Computed values

We ran HSE06-D3(BJ)//r2SCAN+rVV10 with a ωB97M-V cluster correction on the reaction Si-H* + GeBr4 → Si-GeBr3* + HBr (ligand exchange on a hydrogen-ended surface) on H:Si(100)-2×1 with both atoms of every dimer singly terminated (cell area 1.18 nm²) (remark: not checked against measurements) and found that its ΔE_ads of the pre-reaction complex (negative when bound) is -0.57 eV, its energy of the separated products relative to the separated reactants is -0.37 eV, its energy change on going from infinitely separated reactants to surface-bound products, before any desorb is -0.56 eV and its gaseous product desorption energy is 0.18 eV.
We ran HSE06 on r2SCAN geometries on the nearest metal to an H on metal at an O vacancy holding one H (charge +1) in amorphous In-Ga-Zn oxide (In:Ga:Zn = 3:2:1) (remark: such values missed their lab check, which had only other elements; a learned potential made the glass; some sites include a lasting rearrangement of the glass) and found that its site-averaged magnitude of C_Q for ¹¹⁵In (10 sites with In in that position) is 224 MHz, its smallest ¹¹⁵In NMR quadrupolar coupling magnitude C_Q among 10 sites where the atom in question is indium is 83 MHz, its unsigned quadrupolar coupling C_Q of the ¹¹⁵In nucleus, greatest value among 10 sites where the species is In is 352 MHz, its 1σ width of the distribution of indium-115 quadrupolar coupling (C_Q) magnitudes over 10 In sites is 102 MHz, its mean abs(C_Q) of ¹¹⁵In over 4 sites coordinated by 4 O and 1 H is 197 MHz and its mean abs(C_Q) of ¹¹⁵In over 6 sites coordinated by 5 O and 1 H is 242 MHz.
When the band of the bend of OH bonded to two Hf (the lower in wavenumber of 2 such; 2 modes per cell) at the reacting site before the step O-H* + Si(nPr)Cl3 → O-Si(nPr)Cl2* + HCl on (-111) facet of monoclinic HfO2 hydroxylated to 2.3 terminal and 2.3 bridging OH sites per nm² (1.3 nm² surface cell) is calculated with r2SCAN+rVV10 (remark: not checked against measurements), the IR intensity per cell with the field normal to the surface is 58 km/mol.
We ran r2SCAN+rVV10 on one N2 molecule in amorphous-phase ZrSiO4 (most favorable site in one cell, center to nearest glass atom 2.71 Å before insertion, shortest contact after insertion 2.51 Å for N–Zr, no thermal motion) (remark: a learned potential made the glass; bonds of the glass change) and found that its net molecular charge (Bader) is -0.02 e, its molecular bond length is 1.110 Å, its greatest distance moved by any atom of the glass is 0.72 Å, its distortion energy of the glass matrix is 0.23 eV and its residual E_strain (gas removed) is 0.05 eV.
We ran r2SCAN+rVV10 on F-covered HfN(100) at a coverage of 14.7 F atoms/nm², starting from the clean surface (0.81 nm² supercell) (remark: a rebuilt layer, which a real surface needn't reach; r2SCAN+rVV10's magnetism here may be an artefact) and found that its no. of broken back bonds (whole cell) is 9.
When a Ga atom (bonded to 5 O; 3.86 Å from the defect) at interstitial H (charge -1; as H on metal; nearest metals Ga at 1.6 Å, Ga at 2.3 Å, Ga at 2.6 Å, Ga at 3.0 Å and Ga at 3.2 Å) in non-crystalline Ga-Zn oxide of metal composition Ga:Zn = 5:1 is calculated with LAK on r2SCAN geometries (remark: such values missed their lab check; a learned potential made the glass; usually not the lowest form at this charge; the sign means little, as η is near 1), the ⁷¹Ga NMR quadrupolar coupling parameter C_Q is -8.3 MHz.
We ran r2SCAN on an In atom (bonded to 6 O; 3.83 Å from the defect) at interstitial H (charge -1; as a hydroxyl; nearest metals Zn at 2.1 Å, Zn at 2.4 Å, In at 2.7 Å, In at 2.8 Å and In at 2.9 Å) in non-crystalline In-Zn oxide of metal composition In:Zn = 2:1 (remark: such values missed their lab check, which had only other elements; a learned potential made the glass; it may ionize in a larger cell; metals trap two of the electrons, and in HSE06 such forms are almost never as stable as charge +1) and found that its nuclear quadrupole interaction constant C_Q(¹¹⁵In) is 123 MHz and its η (EFG) is 0.80.
We ran PBEsol on HSE06 geometries on the Al(Mg)-Ti(Mg) complex in MgO (q = 0, S = 3/2, approximately C_2v symmetry) (remark: not a gapped ground state in this method) and found that its summed spin population Σρ(Al) is 0.02 electrons, its summed spin population Σρ(Mg) is 0.44 electrons, its summed spin population Σρ(O) is 0.59 electrons and its summed spin population Σρ(Ti) is 1.95 electrons.
When a Zn atom (bonded to 4 O; 3.53 Å from the defect) at two interstitial H from a split H2 (charge 0; as one H on metal and a hydroxyl; the metals nearest to either H are Zn at 1.6 Å, Zn at 2.4 Å, Zn at 2.4 Å, Zn at 2.5 Å and In at 2.6 Å) in non-crystalline In-Zn oxide of metal composition In:Zn = 1:2 is calculated with HSE06 on r2SCAN geometries (remark: such values missed their lab check; a learned potential made the glass), the zinc-67 quadrupolar coupling C_Q is -27.9 MHz.
We ran HSE06 ΔSCF on r2SCAN+rVV10 geometries on a C atom (bonded to H and 2 C, and to Al of the surface) of intact adsorbed MgCp2 on amorphous Al2O3 with a surface fluorine density of 7.2 nm⁻² (surface coverage 0.90 nm⁻²) (remark: its lab check passed, but had no case like this; one small patch, and a learned potential made the glass; the surface is metastable, as it has a lower form; partly dissociated, with a bond stretched by over 18%; a bond of the surface opens) and found that its C 1s BE (vs. E_vac of the adsorbate-free surface, one-point calibration to experiment) is 290.94 eV.
We ran harmonic transition-state theory on r2SCAN+rVV10//rev-vdW-DF2 on the reaction Ir(hfac)(CO)2* → Ir(hfac)(CO)* + CO* on Ir(111) precovered with 5.6 NH per nm² (1.61 nm² cell, hfac: hexafluoroacetylacetonate) (remark: the same calculation in rev-vdW-DF2 missed its lab check on clean surfaces' barriers; the layer rearranges into a lower form than its reference; the layer has a lower arrangement that the search missed; the barrier may be too high, as the path starts above the reactants' lowest state; counts from the reactant's rearranged layer; the top may be too high, as its layer is in a higher form than the reactant's; the search may have missed a lower arrangement of the layer; may be too fast, as any rise to the separated fragments isn't counted) and found that its lg(k_fwd/s⁻¹) at 200 °C is 4.3, its lg(k_fwd/s⁻¹) at 300 °C is 5.9 and its lg(k_fwd/s⁻¹) at 400 °C is 7.0.
We ran r2SCAN on a dangling bond on a Ge atom back-bonded to three Ge atoms, with F added, near the interface between SiO2 and Ge(001) (at a depth of 1.0 Å in the Ge from interface 2) (remark: one site in one model; shallow levels aren't counted; a lower structure may be missing) and found that its stable charge state throughout the Ge band gap is 0.00 e.